DFT results

Within GGA-PBEsol, F at the coincidence interface of W(001) with TiN(001) (one solute atom per 0.80 nm², matched at 8:9 surface cells, rotated by 45°, TiN strained by -0.2% and -0.2%) (remark: the same calculation in r2SCAN missed its lab check; an idealized interface, with no sites tried inside the TiN) is found to have a Rice-Wang change in the work of separation per solute atom (negative if embrittling) (solute on the W fracture surface) of -1.99 eV.